* dicalcium cuprate (Ca$_{2}$CuO$_{3}$) [Immm], substitutional Br impurity at the O site (Br$_{O}$) (next to 1 Cu), 1 out of 15: HSE electronic DOS in a window of about ±0.4 eV centered on the Fermi energy 0.128 states/eV per atom
* Sc$_{4}$TiSb$_{5}$, (001) film, film thickness ~14 Å, {100}-oriented with respect to the parent cubic axes, La in place of the outermost Sc: HSE work function φ 4.48 eV